Simulation summary

| crystal | symmetry | system | method | remark | result |
|---|---|---|---|---|---|
| polar orthorhombic (Pca21) HfO2 with Si on 6.25% of the cation sites | - | (001) film at -3% biaxial strain, one quasi-random Hf30Si2O64 cell, uniform polarization reversal with the polar and spacer layers swapping roles | HSE06 on r2SCAN+rVV10 geometries | not checked against measurements | polarization reversal barrier 85.4 meV per formula unit |
| the gas-phase ion-pair formation e⁻ + WCl2 → WCl⁺ + Cl⁻ + e⁻ | - | - | B2GP-PLYP-D3(BJ)//ωB97X-D3(BJ) | not checked against measurements; a ground state's spin is unsure | thermochemical reaction threshold ΔE(0 K) 8.93 eV |
| m-hafnium oxide | - | As-on-O substitution, O site with Hf coordination number 3 and average bond distance 2.08 Å, supercell moment 0 μB for charge +1, 1 μB for charge 0 | HSE06 | it has rearranged away from the named sites; one charge is never the lowest (negative U); the host also self-traps holes; such energies were too low in their lab check | vertical emission energy for radiative capture of a hole by the defect in charge state 0 1.93 eV; vertical optical transition energy for hole ionization at q = +1 5.38 eV |
| O at the Σ5 (001) twist grain boundary in bcc Mo | - | interstitial, 2.01 solute atoms per nm² | LAK + Landauer transport | the same calculation in r2SCAN missed its lab check on pure metals' clean boundaries; may not be converged | excess specific resistance relative to the clean boundary 0.32 fΩ m²; specific resistance (resistance × area) 1.51 fΩ m²; mean electron reflection probability 64.4 %; Landauer conductance per unit cross-sectional area 0.4257 ×10¹⁵ S/m² |
| Al | Fm-3m | Zn on Al's site at the coherent twin boundary on (111) | r2SCAN (VASP) | not checked against measurements | segregation energy at the site closest to the fault plane (negative = bound) -0.002 eV; ΔE_seg (most favorable site near the fault, negative = segregation favored) -0.007 eV |
| In-Ga-Zn oxide (amorphous, 5:1:3 metal atomic ratio) | - | O atom (bonded to 1 In, 1 Ga and 2 Zn; to 2 In and 1 Ga without the defect; 3.41 Å from the defect) at interstitial H (charge -1; as a hydroxyl; nearest metals In at 2.5 Å, In at 2.6 Å, In at 2.6 Å, In at 2.7 Å and Zn at 3.4 Å) | LAK on r2SCAN geometries | such values missed their lab check; a learned potential made the glass; it may ionize in a larger cell; metals trap two of the electrons, and in HSE06 such forms are almost never as stable as charge +1; includes a lasting rearrangement of the glass | ¹⁷O quadrupole coupling C_Q (eQV_zz/h) -2.79 MHz |
| the gas-phase dissociation MoOClBr → MoOCl + Br | - | - | CCSD(T)//ωB97X-D3(BJ) | not checked against measurements; some of this molecule's thresholds have a large triples correction | BDE at 0 K 3.74 eV |
| ScCl(H2O)7²⁺ + Cl⁻ = ScCl2(H2O)5⁺ + 2 H2O (aqueous) | - | - | PBE0-D3(BJ)/SMD//B3LYP-D4 with 12 explicit outer waters | the same calculation in ωB97M-V/SMD missed its lab check; the method's mean absolute error on like measurements is 2.2 log units | log₁₀ K_bind (25 °C) 3.6 |
| tetragonal ScNi2Si2 | I4/mmm | - | RPBE + Boltzmann transport | the same calculation in r2SCAN missed its lab check | electron-phonon resistivity at 373 K along [100] 28.1 micro-ohm cm; c-axis phonon-limited resistivity at 373 K 14.6 micro-ohm cm; direction-averaged phonon-limited resistivity at 373 K 21.5 micro-ohm cm |
| cubic silver | Fm-3m | Ni_Ag at the ISF on the (111) plane | PBEsol on r2SCAN geometries | not checked against measurements | segregation energy at the site closest to the fault plane (negative = bound) 0.036 eV; ΔE_seg (most favorable site near the fault, negative = segregation favored) 0.000 eV |
| O–Pb pair (neutral atoms, isolated) | - | classical trajectories on the repulsive branch of the lowest potential curve found, at the stated c.m. energy | scalar-relativistic PBE0 | not checked against measurements | σ_m at 100 eV 3.34 Å²; σ_m at 300 eV 2.02 Å²; σ_m at 1000 eV 1.03 Å²; σ_m at 3000 eV 0.496 Å² |
| bare Cu(111) | - | reaction imidazole → N2C3H3* + H* (by N-H scission), 0.88 nm² cell | r2SCAN+rVV10 | this method missed its lab check on barriers | energy barrier with respect to the adsorbed state 1.26 eV; transition-state level, with the zero of energy at the separated reactants 0.23 eV |
| SiC | P63mc | 4H polytype, in shear on (0001) along [2-1-10], other stresses relaxed | r2SCAN | - | true shear stress at a shear strain of 1.4% 2.42 GPa; true shear stress at a shear strain of 3.5% 6.02 GPa; true shear stress at a shear strain of 7% 11.8 GPa; true shear stress at a shear strain of 10.5% 17.3 GPa; true shear stress at a shear strain of 14% 22.2 GPa; true shear stress at a shear strain of 17.5% 26.4 GPa |
| tetragonal Al4Ca | I4/mmm | anti-site disordering, chemical long-range order 0.75 on a scale from 0 for random to 1 for ordered, stationary atoms, mean over directions | PBEsol + Kubo-Greenwood | not checked against measurements; the lattice partly rebuilt itself on relaxing; a cell changed shape, which a film might not allow | residual (zero-temperature) resistivity 100 micro-ohm cm |
| oxygen interstitial close to the amorphous HfO2/amorphous SiO2 interface | - | 1.8 Å into the amorphous HfO2 from interface 2, bonded to 4 Hf at charge +2, bonded to 2 Hf + 1 Si at charge -2 | HSE06 | one site in one model; the defect moves or rebonds away from this site; its depth differs with its charge | net magnetic moment (spin only) in charge state -2 0.00 μB; d(O–Si), shortest bond of the O atom, q = -2 1.617 Å; atomic charge of O in the intrinsic atomic orbital basis, charge state -2 -0.88 e |
| Si(110):H (one H per top Si atom) after 0.8 nm⁻² of the H is displaced by F | - | 1.25 nm² supercell | r2SCAN+rVV10 | this method missed its lab check on level shifts | vacuum level shift relative to the unmodified surface, referenced to the electrostatic potential deep in the slab 0.14 eV |